First-principles data

When Ga2BSbAs2 [P3m1] is calculated with r2SCAN meta-GGA, the calculated bandgap energy is 1.0 eV. Measurements on S (orthorhombic, Fddd) find a bulk modulus of 7.7 GPa. We ran r2SCAN+D3(BJ)-ATM on sulfur (S) [No. 152] and found that its K$_{0}$ is 16 GPa. We ran PET-OMat-S (machine-learned potential) on Pt$_{2}$CoMo$_{3}$Si$_{3}$ [No. 156] and found that its Hill-averaged shear modulus G$_{H}$ is 37.08 GPa, its aggregate Young's modulus Y (VRH) is 104.0 GPa, its c$_{11}$ is 225.3 GPa, its c$_{12}$ is 164.4 GPa, its c$_{13}$ is 138.1 GPa and its c$_{33}$ is 273.6 GPa. When ordered GeS$_{0.5}$Te$_{0.5}$ [No. 8] is calculated with HSE06 hybrid DFT, the calculated bandgap energy is 0.8 eV. We ran DFT-LDA on PdCuIn [P3m1] and found that its ρ is 10.53 g cm⁻³, its average nearest-neighbor distance ⟨d$_{NN}$⟩ is 2.622 Å, its a is 4.371 Å, its unit-cell edge length c is 5.429 Å and its ⟨d⟩ from the Pd site to its 14 NNs is 2.873 Å. We ran PET-MAD-S 1.6 (machine-learned potential) on TiThB$_{4}$ [No. 65] and found that its minimum optical phonon frequency ω$_{min}$ at the Γ point (imaginary modes negative) is 124.1 cm-1. When In4TeSe2S [Fmm2] (-4.5% biaxial strain in the (001) plane) is calculated with PET-OMat-S (machine-learned potential), the energy difference ΔE with respect to the unstrained lattice is 20.50 meV atom⁻¹ and the mean biaxial stress (tension positive) is -2.546 GPa. We ran r2SCAN meta-GGA on Li$_{5}$PS$_{4}$Cl$_{2}$ [No. 38] (+1.5% axial strain in the [010] direction) and found that its a is 7.149 Å, its unit-cell parameter b is 10.52 Å, its unit-cell edge length c is 5.908 Å, its ρ is 1.979 g cm⁻³, its average nearest-neighbor distance ⟨d$_{NN}$⟩ is 2.220 Å and its minimum first-shell coordination distance d$_{min}$ of Li is 2.308 Å. We ran PET-OMat-S+D3(BJ) (machine-learned potential) on Ga$_{3}$InTeSe$_{3}$ [No. 156] (remark: without LO-TO splitting) and found that its highest-frequency Γ mode without LO–TO splitting is 287 cm-1. We ran CHGNet 0.3.0 (machine-learned potential) on RuCoPtSi6 [Imm2] (-0.5% biaxial strain in the (100) plane) (remark: doubtful: it relaxed to a cell whose proportions differ from the given one's by over 8%) and found that its mean atomic volume is 14 Å3/atom. When Al$_{2}$ZnNiZr$_{2}$ [No. 12] ((001) in-plane biaxial strain of -3%, no out-of-plane cell relaxation) is calculated with PET-OMAD-S (machine-learned potential), the energy difference ΔE with respect to the unstrained lattice is 27.04 meV atom⁻¹ and the mean biaxial stress (tension positive) is -9.294 GPa. We ran HSE06@PBE on ordered Sn$_{0.75}$Ge$_{0.25}$O$_{2}$ [No. 12] (-3% axial strain in the [100] direction) and found that its calculated direct band gap is 2.348 eV.